Calculated properties

| compound | space group | system | method | remark | result |
|---|---|---|---|---|---|
| tetragonal AlB2N2P | I-4m2 | uniaxial strain ∥ [001]: +3%, transverse dimensions constant | DFT (r2SCAN) | - | energy relative to the unstrained structure 10.35 meV/atom; axial stress under uniaxial loading (tensile positive) 12.12 GPa |
| tetragonal Al2AsSb | P-4m2 | -0.5% [110] uniaxial strain | DFT (PBEsol) | - | energy relative to the unstrained structure 0.127 meV/atom; axial stress under uniaxial loading (tensile positive) -0.308 GPa |
| YSc2In2N5 | R-3m | -0.75% biaxial strain in the (0001) plane | PET-OMAD-S+D3(BJ) (machine-learned potential) | - | energy relative to the unstrained structure 1.777 meV/atom; average in-plane stress (tensile positive) -3.183 GPa |
| monoclinic CdLiRbO2 | C2/m | +2% isotropic strain within the (001) plane | MACE-MPA-0 (machine-learned potential) | - | energy relative to the unstrained structure 3.799 meV/atom; average in-plane stress (tensile positive) 1.740 GPa |
| In3AlP3Sb | Pmm2 | +1% biaxial strain in the (100) plane | revTPSS | - | energy relative to the unstrained structure 1.673 meV/atom; average in-plane stress (tensile positive) 1.163 GPa |
| L21 AlCu2Ti | - | +3% [110] uniaxial strain | PET-OMat-S (machine-learned potential) | - | energy relative to the unstrained structure 5.512 meV/atom; axial stress under uniaxial loading (tensile positive) 4.447 GPa |
| Sr3Al2O6 | I4/mmm | +1.6% biaxial strain in the (001) plane, other dimensions held | DFT (PBEsol) | - | energy relative to the unstrained structure 6.345 meV/atom; average in-plane stress (tensile positive) 5.077 GPa |
| orthorhombic Cu2Cs2Cl2IBr | Amm2 | +1.5% [001] uniaxial strain | DFT (r2SCAN) | - | energy relative to the unstrained structure 0.331 meV/atom; axial stress under uniaxial loading (tensile positive) 0.222 GPa |
| tetragonal Mo5V3 | P4/mmm | -1.5% isotropic strain within the (001) plane | SevenNet-0 (machine-learned potential) | - | energy relative to the unstrained structure 5.160 meV/atom; average in-plane stress (tensile positive) -3.683 GPa |
| tetragonal BiNi6V | P4/mmm | -2% isotropic strain within the (001) plane | DFT (PBEsol) | - | energy relative to the unstrained structure 7.919 meV/atom; average in-plane stress (tensile positive) -5.616 GPa |
| orthorhombic germanium dioxide (GeO2) | Pna2_1 | +0.5% [100] uniaxial strain | r2SCAN+rVV10 | - | energy relative to the unstrained structure 0.047 meV/atom; axial stress under uniaxial loading (tensile positive) 0.207 GPa |
| orthorhombic TlAgTe | Pnma | -0.8% isotropic strain within the (001) plane | DFT (r2SCAN) | - | energy relative to the unstrained structure 0.340 meV/atom; average in-plane stress (tensile positive) -0.245 GPa |
| M-fergusonite lutetium niobate | - | +2.4% [100] uniaxial strain | DFT (r2SCAN) | - | energy relative to the unstrained structure 1.730 meV/atom; axial stress under uniaxial loading (tensile positive) 1.440 GPa |
| cubic iron monosilicide (FeSi) | Pm-3m | +2% isotropic strain within the (110) plane | HSE12s | - | energy relative to the unstrained structure 10.65 meV/atom; average in-plane stress (tensile positive) 8.363 GPa |
| orthorhombic barium zincate (BaZnO2) | Cmcm | +2% isotropic strain within the (010) plane | DFT (PBEsol) | - | energy relative to the unstrained structure 6.306 meV/atom; average in-plane stress (tensile positive) 3.260 GPa |
| B2 ruthenium aluminide | Pm-3m | +1% isotropic strain within the (110) plane | PET-MAD-S 1.6 (machine-learned potential) | - | energy relative to the unstrained structure 3.106 meV/atom; average in-plane stress (tensile positive) 3.664 GPa |
| rhombohedral AlGa3InN5 | R3m | -1.6% isotropic strain within the (0001) plane | DFT (r2SCAN) | - | energy relative to the unstrained structure 8.039 meV/atom; average in-plane stress (tensile positive) -6.890 GPa |
| HgZn4Se2Te3 | R3m | -1.2% uniaxial strain along [11-20] | Hartree-Fock | - | energy relative to the unstrained structure 0.866 meV/atom; axial stress under uniaxial loading (tensile positive) -0.780 GPa |
| BaPbBO3Br | P3 | +2.4% biaxial strain in the (0001) plane, other dimensions held | DFT (r2SCAN) | - | energy relative to the unstrained structure 7.434 meV/atom; average in-plane stress (tensile positive) 2.044 GPa |
| pyrite-type cadmium peroxide | - | -3.6% isotropic strain within the (110) plane | DFT (PBEsol) | - | energy relative to the unstrained structure 15.93 meV/atom; average in-plane stress (tensile positive) -5.697 GPa |
| rhombohedral SnGaAlI6 | R3 | +0.5% [1-100] uniaxial strain | r2SCAN+D3(BJ) | - | energy relative to the unstrained structure 0.056 meV/atom; axial stress under uniaxial loading (tensile positive) 0.089 GPa |
| Zr2SSe2Te | Pm | +0.8% uniaxial strain along [001] | HSE06+D3(BJ) | - | energy relative to the unstrained structure 0.506 meV/atom; axial stress under uniaxial loading (tensile positive) 0.860 GPa |
| cubic tungsten triselenide (WSe3) | Pm-3m | +1.6% isotropic strain within the (001) plane | SOGGA11 | doubtful | energy relative to the unstrained structure 7.640 meV/atom |
| zinc-blende magnesium telluride | - | -2% [110] uniaxial strain | AM05 | - | energy relative to the unstrained structure 1.851 meV/atom; axial stress under uniaxial loading (tensile positive) -0.747 GPa |
| monoclinic Sn2CdPbSe4 | P2/m | (001) in-plane biaxial strain of +1.6%, no out-of-plane cell relaxation | PET-OMAD-S (machine-learned potential) | - | energy relative to the unstrained structure 4.647 meV/atom; average in-plane stress (tensile positive) 1.737 GPa |
| HfTiNb8 | Cmmm | +1.5% biaxial strain in the (010) plane | DFT (PBEsol) | doubtful | energy relative to the unstrained structure 2.900 meV/atom |
| monoclinic BiInO4 | P2/c | -1.5% isotropic strain within the (001) plane | PET-OMAD-S (machine-learned potential) | - | energy relative to the unstrained structure 3.962 meV/atom; average in-plane stress (tensile positive) -3.346 GPa |
| tetragonal GaSc2N3 | I4/mmm | -1% isotropic strain within the (001) plane | DFT (r2SCAN) | - | energy relative to the unstrained structure 2.659 meV/atom; average in-plane stress (tensile positive) -4.044 GPa |
| tetragonal GaInTe2 | I4/mcm | -1% [100] uniaxial strain | DFT (r2SCAN) | - | energy relative to the unstrained structure 0.373 meV/atom; axial stress under uniaxial loading (tensile positive) -0.301 GPa |
| 2H-silicon carbide | P6_3mc | shear strain of +2.25% between the [11-20] and [1-100] directions | GFN1-xTB (tight binding) | - | energy relative to the unstrained structure 2.454 meV/atom; shearing stress (τ) 3.089 GPa |
| rhombohedral SnGe3 | R3m | +1% isotropic strain within the (0001) plane | GFN1-xTB (tight binding) | - | energy relative to the unstrained structure 1.890 meV/atom; average in-plane stress (tensile positive) 1.135 GPa |
| tetragonal AlLaLi2O4 | I-42m | +2.4% isotropic strain within the (110) plane | r2SCAN+D3(BJ) | - | energy relative to the unstrained structure 7.064 meV/atom; average in-plane stress (tensile positive) 4.059 GPa |